{"formula": "orthorhombic Cu5CsSe3", "sg": "Pmma", "case": "(100) surface, film thickness 14.9 Å", "xc": "r2SCAN", "surface energy γ [J m⁻²]": 0.46}
{"formula": "LiCaUF8", "sg": "I-4", "case": "neutral H interstitial, 33-atom cell, from the pure elements", "xc": "BEEF-vdW", "remark": "doubtful: it includes the strain energy of another functional's geometry", "formation energy E_f [eV]": -0.47}